{"formula": "Si: the Si(001) surface with 2 Cl and 1 O added, structure ebe58a", "xc": "PBEsol", "E − E_start [eV]": -0.90}